Computed values

Task: estimate the transition-state theory on RPBE with r2SCAN+rVV10's prefactor result for a Pb adatom on Cu(100) (remark: the same calculation in r2SCAN+rVV10 missed its lab check on barriers).
Answer: rate per path of hopping in the easiest direction (25 °C) 8.5e+06 s⁻¹, rate per path of hopping in the easiest direction (100 °C) 9.6e+07 s⁻¹, rate per path of hopping in the easiest direction (250 °C) 1.5e+09 s⁻¹ and rate per path of hopping in the easiest direction (400 °C) 6.9e+09 s⁻¹